Simulation summary

Q: What does r²SCAN give for the strontium zinc aluminum silicide Sr2Zn3Al4Si [P-4m2]?
A: The EFG tensor eigenvalue Vzz for Sr is -2.21 ×10²¹ V/m², the strontium electric field gradient (EFG) asymmetry parameter is 0.94, the modulus of the strontium nuclear quadrupole coupling e²Qq/h is 16.3 MHz, the highest nuclear quadrupole resonance frequency of strontium is 2.51 MHz, the EFG tensor eigenvalue Vzz for Si is -2.82 ×10²¹ V/m² and the silicon electric field gradient (EFG) asymmetry parameter is 0.00.

Task: estimate the r²SCAN result for the yttrium rhodium boride YRh2B [P6222].
Answer: EFG tensor eigenvalue Vzz for Y -4.50 ×10²¹ V/m², yttrium electric field gradient (EFG) asymmetry parameter 0.20, EFG tensor eigenvalue Vzz for Rh -8.10 ×10²¹ V/m², rhodium electric field gradient (EFG) asymmetry parameter 0.77, EFG tensor eigenvalue Vzz for B -1.04 ×10²¹ V/m² and boron electric field gradient (EFG) asymmetry parameter 0.93

Q: What does r²SCAN give for the scandium tantalum indium carbide Sc2Ta4In3C3 [C2/c]?
A: The EFG tensor eigenvalue Vzz for Sc is 1.49 ×10²¹ V/m², the scandium electric field gradient (EFG) asymmetry parameter is 0.59, the modulus of the scandium nuclear quadrupole coupling e²Qq/h is 7.92 MHz and the highest nuclear quadrupole resonance frequency of scandium is 1.64 MHz.

Q: What does r²SCAN give for the La-Y-Mg-Co compound La2YMgCo [P4/mmm]?
A: The EFG tensor eigenvalue Vzz for Mg is -0.18 ×10²¹ V/m², the magnesium electric field gradient (EFG) asymmetry parameter is 0.00, the modulus of the magnesium nuclear quadrupole coupling e²Qq/h is 0.879 MHz, the highest nuclear quadrupole resonance frequency of magnesium is 0.264 MHz, the EFG tensor eigenvalue Vzz for Co is -10.2 ×10²¹ V/m² and the cobalt electric field gradient (EFG) asymmetry parameter is 0.00.

Q: What does r²SCAN give for Sr4N2BrCl [R-3m]?
A: The EFG tensor eigenvalue Vzz for N is 1.09 ×10²¹ V/m², the nitrogen electric field gradient (EFG) asymmetry parameter is 0.00, the modulus of the nitrogen nuclear quadrupole coupling e²Qq/h is 0.537 MHz, the highest nuclear quadrupole resonance frequency of nitrogen is 0.403 MHz, the EFG tensor eigenvalue Vzz for Br is 7.36 ×10²¹ V/m² and the bromine electric field gradient (EFG) asymmetry parameter is 0.00.

Task: estimate the r²SCAN result for the potassium lithium silver fluoride K2LiAgF6 [Fm-3m].
Answer: EFG tensor eigenvalue Vzz for K 0.00 ×10²¹ V/m², EFG tensor eigenvalue Vzz for Li 0.00 ×10²¹ V/m², EFG tensor eigenvalue Vzz for Ag 0.022 ×10²¹ V/m², silver electric field gradient (EFG) asymmetry parameter 0.00, EFG tensor eigenvalue Vzz for F 13.9 ×10²¹ V/m² and fluorine electric field gradient (EFG) asymmetry parameter 0.00

Q: What does r²SCAN give for the strontium nickel phosphide SrNi6P2 [Cmmm]?
A: The EFG tensor eigenvalue Vzz for Sr is -4.36 ×10²¹ V/m², the strontium electric field gradient (EFG) asymmetry parameter is 0.64, the modulus of the strontium nuclear quadrupole coupling e²Qq/h is 32.1 MHz, the highest nuclear quadrupole resonance frequency of strontium is 5.18 MHz, the EFG tensor eigenvalue Vzz for P is 1.69 ×10²¹ V/m² and the phosphorus electric field gradient (EFG) asymmetry parameter is 0.09.

Q: What does r²SCAN give for the Ta-Co-Ga compound Ta2Co3Ga [P63/mmc]?
A: The EFG tensor eigenvalue Vzz for Ta is -10.2 ×10²¹ V/m², the tantalum electric field gradient (EFG) asymmetry parameter is 0.00, the modulus of the tantalum nuclear quadrupole coupling e²Qq/h is 781 MHz, the highest nuclear quadrupole resonance frequency of tantalum is 167 MHz, the EFG tensor eigenvalue Vzz for Co is -2.48 ×10²¹ V/m² and the cobalt electric field gradient (EFG) asymmetry parameter is 0.05.

Q: What does r2SCAN+rVV10 give for the indium zirconium niobium sulfide In2ZrNb2S6 [R32]?
A: The EFG tensor eigenvalue Vzz for S is 2.48 ×10²¹ V/m², the sulfur electric field gradient (EFG) asymmetry parameter is 0.69, the modulus of the sulfur nuclear quadrupole coupling e²Qq/h is 4.15 MHz and the highest nuclear quadrupole resonance frequency of sulfur is 2.24 MHz.

Q: What does r²SCAN give for YAlIrO6 [P-31c]?
A: The EFG tensor eigenvalue Vzz for O is 7.21 ×10²¹ V/m², the oxygen electric field gradient (EFG) asymmetry parameter is 0.05, the modulus of the oxygen nuclear quadrupole coupling e²Qq/h is 4.46 MHz and the highest nuclear quadrupole resonance frequency of oxygen is 1.34 MHz.

Task: estimate the r2SCAN+rVV10 result for C6H4Cl3NO2S [P21/c].
Answer: EFG tensor eigenvalue Vzz for N -13.3 ×10²¹ V/m², nitrogen electric field gradient (EFG) asymmetry parameter 0.34, modulus of the nitrogen nuclear quadrupole coupling e²Qq/h 6.56 MHz, highest nuclear quadrupole resonance frequency of nitrogen 5.47 MHz, EFG tensor eigenvalue Vzz for S 5.97 ×10²¹ V/m² and sulfur electric field gradient (EFG) asymmetry parameter 0.17

Q: What does r²SCAN give for the Ca-Pt-Ga compound Ca8Pt2Ga [C2/m]?
A: The EFG tensor eigenvalue Vzz for Ga is 0.99 ×10²¹ V/m², the gallium electric field gradient (EFG) asymmetry parameter is 0.71, the modulus of the gallium nuclear quadrupole coupling e²Qq/h is 4.10 MHz and the highest nuclear quadrupole resonance frequency of gallium is 2.22 MHz.

Task: estimate the r2SCAN+rVV10 result for TiTl2Sb2Se6 [C2/m].
Answer: EFG tensor eigenvalue Vzz for Tl -7.95 ×10²¹ V/m², thallium electric field gradient (EFG) asymmetry parameter 0.19, EFG tensor eigenvalue Vzz for Ti 0.57 ×10²¹ V/m², titanium electric field gradient (EFG) asymmetry parameter 0.97, modulus of the titanium nuclear quadrupole coupling e²Qq/h 3.41 MHz and highest nuclear quadrupole resonance frequency of titanium 0.657 MHz

Q: What does r2SCAN+rVV10 give for FrNiPS4 [I4/mcm]?
A: The EFG tensor eigenvalue Vzz for P is -0.87 ×10²¹ V/m², the phosphorus electric field gradient (EFG) asymmetry parameter is 0.00, the EFG tensor eigenvalue Vzz for S is 15.7 ×10²¹ V/m², the sulfur electric field gradient (EFG) asymmetry parameter is 0.72, the modulus of the sulfur nuclear quadrupole coupling e²Qq/h is 26.3 MHz and the highest nuclear quadrupole resonance frequency of sulfur is 14.2 MHz.

Q: What does r²SCAN give for FePd5Pt6 [Immm]?
A: The EFG tensor eigenvalue Vzz for Fe is -0.93 ×10²¹ V/m² and the iron electric field gradient (EFG) asymmetry parameter is 0.35.

Task: estimate the r²SCAN result for BaFe2Si2 [I4/mmm].
Answer: EFG tensor eigenvalue Vzz for Si 4.89 ×10²¹ V/m² and silicon electric field gradient (EFG) asymmetry parameter 0.00

Q: What does r²SCAN give for the strontium holmium niobium oxide Sr2HoNbO6 [P21/c]?
A: The EFG tensor eigenvalue Vzz for Sr is -4.62 ×10²¹ V/m², the strontium electric field gradient (EFG) asymmetry parameter is 0.30, the modulus of the strontium nuclear quadrupole coupling e²Qq/h is 34.1 MHz, the highest nuclear quadrupole resonance frequency of strontium is 5.64 MHz, the EFG tensor eigenvalue Vzz for Nb is 1.30 ×10²¹ V/m² and the niobium electric field gradient (EFG) asymmetry parameter is 0.72.

Task: estimate the r2SCAN+rVV10 result for WBa4N4Cl2 [P21/m].
Answer: EFG tensor eigenvalue Vzz for W 9.27 ×10²¹ V/m² and tungsten electric field gradient (EFG) asymmetry parameter 0.79

Task: estimate the r²SCAN result for BaMgCu2Si2 [P-3m1].
Answer: EFG tensor eigenvalue Vzz for Ba -7.62 ×10²¹ V/m², barium electric field gradient (EFG) asymmetry parameter 0.00, modulus of the barium nuclear quadrupole coupling e²Qq/h 43.5 MHz, highest nuclear quadrupole resonance frequency of barium 21.7 MHz, EFG tensor eigenvalue Vzz for Mg 0.53 ×10²¹ V/m² and magnesium electric field gradient (EFG) asymmetry parameter 0.00

Q: What does r²SCAN give for Rb2(AsF6)F2 [C2/m]?
A: The EFG tensor eigenvalue Vzz for Rb is -4.79 ×10²¹ V/m², the rubidium electric field gradient (EFG) asymmetry parameter is 0.65, the modulus of the rubidium nuclear quadrupole coupling e²Qq/h is 15.5 MHz, the highest nuclear quadrupole resonance frequency of rubidium is 8.26 MHz, the EFG tensor eigenvalue Vzz for As is -2.26 ×10²¹ V/m² and the arsenic electric field gradient (EFG) asymmetry parameter is 0.15.

Task: estimate the r²SCAN result for the Nb-Fe-Pt compound NbFe2Pt [P4/mmm].
Answer: EFG tensor eigenvalue Vzz for Nb 1.55 ×10²¹ V/m², niobium electric field gradient (EFG) asymmetry parameter 0.00, modulus of the niobium nuclear quadrupole coupling e²Qq/h 12.0 MHz, highest nuclear quadrupole resonance frequency of niobium 1.99 MHz, EFG tensor eigenvalue Vzz for Fe -2.46 ×10²¹ V/m² and iron electric field gradient (EFG) asymmetry parameter 0.81

Task: estimate the r²SCAN result for the actinium neptunium oxide AcNpO5 [Immm].
Answer: EFG tensor eigenvalue Vzz for Ac 38.7 ×10²¹ V/m², actinium electric field gradient (EFG) asymmetry parameter 0.86, EFG tensor eigenvalue Vzz for Np 55.4 ×10²¹ V/m² and neptunium electric field gradient (EFG) asymmetry parameter 0.50

Task: estimate the r2SCAN+rVV10 result for AgYBaTe2Se [Cmcm].
Answer: EFG tensor eigenvalue Vzz for Y 1.50 ×10²¹ V/m², yttrium electric field gradient (EFG) asymmetry parameter 0.81, EFG tensor eigenvalue Vzz for Te 12.0 ×10²¹ V/m², tellurium electric field gradient (EFG) asymmetry parameter 0.20, EFG tensor eigenvalue Vzz for Se 7.17 ×10²¹ V/m² and selenium electric field gradient (EFG) asymmetry parameter 0.96

Q: What does r2SCAN+U give for the lithium uranium oxide LiU3O8 [Amm2]?
A: The EFG tensor eigenvalue Vzz for Li is -0.055 ×10²¹ V/m², the lithium electric field gradient (EFG) asymmetry parameter is 0.09, the modulus of the lithium nuclear quadrupole coupling e²Qq/h is 0.053 MHz and the highest nuclear quadrupole resonance frequency of lithium is 0.027 MHz.

Q: What does r²SCAN give for the Ni-Pt-Ga compound NiPtGa4 [P4/mmm]?
A: The EFG tensor eigenvalue Vzz for Ga is 1.58 ×10²¹ V/m², the gallium electric field gradient (EFG) asymmetry parameter is 0.61, the modulus of the gallium nuclear quadrupole coupling e²Qq/h is 6.54 MHz and the highest nuclear quadrupole resonance frequency of gallium is 3.47 MHz.

Task: estimate the r²SCAN result for the Hf-Pd-Al compound HfPd12Al3 [P4/mmm].
Answer: EFG tensor eigenvalue Vzz for Hf -0.47 ×10²¹ V/m², hafnium electric field gradient (EFG) asymmetry parameter 0.00, modulus of the hafnium nuclear quadrupole coupling e²Qq/h 38.5 MHz and highest nuclear quadrupole resonance frequency of hafnium 8.24 MHz

Q: What does r2SCAN+rVV10 give for Pb3BrCl5 [C2/m]?
A: The EFG tensor eigenvalue Vzz for Br is -17.4 ×10²¹ V/m², the bromine electric field gradient (EFG) asymmetry parameter is 0.56, the modulus of the bromine nuclear quadrupole coupling e²Qq/h is 130 MHz and the highest nuclear quadrupole resonance frequency of bromine is 68.4 MHz.

Q: What does r²SCAN give for the ytterbium germanide Yb2Ge [Pnma]?
A: The EFG tensor eigenvalue Vzz for Ge is 1.61 ×10²¹ V/m², the germanium electric field gradient (EFG) asymmetry parameter is 0.51, the modulus of the germanium nuclear quadrupole coupling e²Qq/h is 7.61 MHz and the highest nuclear quadrupole resonance frequency of germanium is 1.24 MHz.

Task: estimate the r²SCAN result for Rb5SiO5H [C2/m].
Answer: EFG tensor eigenvalue Vzz for H 4.73 ×10²¹ V/m², hydrogen electric field gradient (EFG) asymmetry parameter 0.00, modulus of the hydrogen nuclear quadrupole coupling e²Qq/h 0.327 MHz, highest nuclear quadrupole resonance frequency of hydrogen 0.246 MHz, EFG tensor eigenvalue Vzz for Si -0.42 ×10²¹ V/m² and silicon electric field gradient (EFG) asymmetry parameter 0.71

Q: What does r2SCAN+U give for the calcium manganese iron fluoride CaMnFeF6 [P42nm]?
A: The EFG tensor eigenvalue Vzz for Ca is 2.71 ×10²¹ V/m², the calcium electric field gradient (EFG) asymmetry parameter is 0.29, the modulus of the calcium nuclear quadrupole coupling e²Qq/h is 2.67 MHz, the highest nuclear quadrupole resonance frequency of calcium is 0.568 MHz, the EFG tensor eigenvalue Vzz for Mn is 3.02 ×10²¹ V/m² and the manganese electric field gradient (EFG) asymmetry parameter is 0.42.

Task: estimate the r²SCAN result for NbZnO3F [C2/m].
Answer: EFG tensor eigenvalue Vzz for Zn -6.57 ×10²¹ V/m², zinc electric field gradient (EFG) asymmetry parameter 0.56, modulus of the zinc nuclear quadrupole coupling e²Qq/h 19.4 MHz, highest nuclear quadrupole resonance frequency of zinc 5.51 MHz, EFG tensor eigenvalue Vzz for Nb 4.96 ×10²¹ V/m² and niobium electric field gradient (EFG) asymmetry parameter 0.13

Task: estimate the r2SCAN+rVV10 result for La4RuSe3 [P2/c].
Answer: EFG tensor eigenvalue Vzz for Ru -11.9 ×10²¹ V/m², ruthenium electric field gradient (EFG) asymmetry parameter 0.00, modulus of the ruthenium nuclear quadrupole coupling e²Qq/h 133 MHz and highest nuclear quadrupole resonance frequency of ruthenium 39.9 MHz